With PET-MAD-S 1.6 (machine-learned potential), we obtain for ordered Ba0.5Sr0.5F2 in P4/mmm a lowest ω_opt(Γ) (< 0 if imaginary) of 111.2 1/cm.

With DFT (r2SCAN), we obtain for GaP in R-3m (remark: doubtful: it includes the strain energy of another functional's geometry) a formation energy from the elements of -0.34 eV atom⁻¹. In experiments on GaP (sphalerite, F-43m), the formation enthalpy is -24.4 kcal/mol (298 K, dissociation pressure).